When the (100) surface of LaNi<sub>2</sub>As<sub>2</sub> (lanthanum nickel arsenide) in P4/nmm (6.3 Å slab) is calculated with DFT-PBEsol, the workfunction is 3.94 eV.
We ran PBE+D3 on a neutral arsenic-on-indium antisite defect (site 2 of 2) in In<sub>2</sub>Ga<sub>3</sub>AlAs<sub>6</sub> (indium gallium aluminum arsenide) in P1 (vs. pure elements, 24 atoms/cell) (remark: doubtful: it includes the strain energy of another functional's geometry) and found that its formation energy E<sub>f</sub> is 1.40 eV.
We ran BLYP+D3 on Mg3 O2 S2 Zn1 in Cmmm and found that its bulk modulus is 81 GPa.
When Se1 Te1 Zr1 in R3m is calculated with LDA+SOC, the average band velocity magnitude at E<sub>F</sub> is 2.116 10⁵ m/s.
When ordered ZnTe<sub>0.25</sub>Se<sub>0.75</sub> in P-43m is calculated with TPSS, the V/N is 24.7 Å3/atom.
We ran DFT-PBE on the (0001) surface of β-trigermanium tetranitride (6.2 Å slab) and found that its ionization energy is 6.23 eV.
We ran DFT-PBE on a neutral Se vacancy (next to 3 Bi and 3 Sb) in a sheet of Bi2Sb2Se3Te3 (20-atom cell, from the pure elements) and found that its formation energy E<sub>f</sub> is 1.81 eV.
When N substituting for O (site 4 of 5) in Mg2Zn3O5 in R3m (20% N) is calculated with DFT-r2SCAN (remark: doubtful: the moment doesn't fit the electron count, so bands are partly filled on this k-mesh), the net spin magnetic moment per cell is 0.532 Bohr magnetons and the largest atomic spin magnetic moment is 0.326 Bohr magnetons.